Computed values

We ran r2SCAN on a neutral P vacancy (site 1 of 3) in ordered GaP0.875As0.125 [R3] (pure-element reservoirs, 32-atom supercell) and found that its formation energy is 2.72 eV. We ran r2SCAN on Hf3RhCo2 [P4/mmm] and found that its lattice constant a is 3.209 Å, its lattice constant c is 9.547 Å, its density is 12.78 g/cm³, its mean distance to the nearest neighbour is 2.756 Å and its shortest distance between two atoms is 2.740 Å. We ran PBEsol on Nb2Mn3Si [P63/mmc] and found that its magnetic moment is 0.44 μB/atom. When KMg4Sb3 [P4/mmm] is calculated with r2SCAN, the calculated widest gap near the Fermi level is 1.068 eV and the calculated gap between filled and empty levels is 1.068 eV. When Ru5Ni2 [R-3m] is calculated with PBEsol, the bulk modulus is 298 GPa. We ran vdW-DF3-opt2 on a Zn2ZrF8(110) slab [C2/m] (11.2 Å thick) (remark: doubtful: it includes the strain energy of another functional's geometry) and found that its surface energy is 0.79 J/m2. We ran PET-OMat-S (machine-learned potential) on Hf2MoRu [P4/mmm] and found that its lowest optical phonon at the zone centre (negative if imaginary) is 86.88 cm⁻¹. When a Ca atom occupying a Sr lattice site in orthorhombic strontium stannate [Pnma] (1 of 8 replaced) is calculated with r2SCAN, the substitution energy is 0.13 eV. When a two-dimensional crystal of Sn2NiF6 [P-3] (1L) is calculated with rVV10, the magnetic moment is 0.22 μB/atom. When BaSrHfS4 [P21/m] is calculated with HSE12s, the calculated band gap is 3.42 eV. When a neutral Zn-on-Na antisite in K3NaZn2Sn2 [Pm] (periodic cell with 32 atoms) is calculated with r2SCAN, the mean outward shift of the defect site's first shell of neighbours is -0.123 Å and the largest shift of a host atom is 0.710 Å. We ran SOGGA on a neutral Cu-on-Au antisite in Pd5Au2Cu [I4/mmm] (pure-element reservoirs, 32-atom supercell) (remark: doubtful: it includes the strain energy of another functional's geometry) and found that its formation energy is 0.32 eV. When a NbVB(100) slab [I4/mmm] (6.6 Å thick) is calculated with PBEsol, the work function is 3.94 eV. When a Ru atom occupying a Co lattice site in Mn2Fe5Co [I4/mmm] (1 of 4 replaced) is calculated with PBEsol, the density of states within about 0.4 eV of the Fermi level is 1.210 states/eV per atom, the spin polarisation near the Fermi level is 31.77 %, the net spin moment of the cell is 59.04 μB and the largest spin moment on one atom is 2.133 μB. Experiment gives undoped Bi2O3 (α, monoclinic, P21/c) a band gap of 2.8 eV. When an As atom occupying a Bi lattice site (3-fold site) in HP-bismuth(III) oxide [P31c] (1 of 16 replaced) is calculated with DSH, the calculated widest gap near the Fermi level is 2.988 eV and the calculated gap between filled and empty levels is 2.988 eV. We ran HSE06 on CoNi4Cu [P4/mmm] and found that its calculated band gap is 0.00 eV. When the (001) surface of HfRhAl [Pnma] (11.2 Å film) is calculated with r2SCAN, the surface energy is 2.02 J/m2. When a Co2MoSi3(11-20) slab [R3m] (5.7 Å thick) is calculated with PBEsol, the surface energy is 2.42 J/m2. We ran r2SCAN+rVV10 on the (100) surface of Co8Pt3 [C2/m] (3.9 Å film) and found that its work function is 4.73 eV. When V5Ru [Cmmm] is calculated with PBEsol, the volume is 13.0 Å³/atom. When Sc8AlIn3Se4 [R-3m] is calculated with PBEsol, the density of states within about 0.4 eV of the Fermi level is 0.499 states/eV per atom. When neutral Ne in an interstitial position in K2HSBr [P21/m] (pure-element reservoirs, 40-atom supercell) is calculated with rVV10 (remark: doubtful: it includes the strain energy of another functional's geometry), the formation energy is 0.33 eV. When Sn2PtSe6 [C2/m] is calculated with vdW-DF2 (remark: doubtful: it includes the strain energy of another functional's geometry), the formation energy is -0.16 eV/atom. When a Mg2Rh3Ge2(10-11) slab [R-3m] (3.6 Å thick) is calculated with r2SCAN+SOC, the calculated band gap is 0.00 eV.